We ran r²SCAN on tetragonal BaMgPF (space group #129) (at 600 K) and found that its lattice thermal conductivity κ_L is 2.8 W/m-K, its lattice contribution to thermal conductivity in the isotopically pure limit is 2.8 W/m-K, its phonon thermal conductivity for a grain size of 100 nm is 2.1 W/m-K, its lattice thermal diffusivity is 1.5 mm²/s, its C_V per unit volume is 1.82 MJ/(m³ K) and its anharmonic phonon linewidth as a percentage of phonon frequency (weighted by heat capacity) is 3.2.

When electrons in rhombohedral TlDyTe2 (space group #166) is calculated with HSE06, the absolute Seebeck coefficient S(T = 600 K) at doping level N = 1e+18 cm⁻³ is -676 uV/K, the absolute Seebeck coefficient S(T = 600 K) at doping level N = 1e+19 cm⁻³ is -478 uV/K, the absolute Seebeck coefficient S(T = 600 K) at doping level N = 1e+20 cm⁻³ is -281 uV/K and the absolute Seebeck coefficient S(T = 600 K) at doping level N = 1e+21 cm⁻³ is -97 uV/K.

When wurtzite beryllium telluride is calculated with r²SCAN, the ΔH_f is -0.46 eV/atom.

When tetragonal MnSbF4 (space group #141) is calculated with r2SCAN+U and HSE06, the static ε_r is 28.0.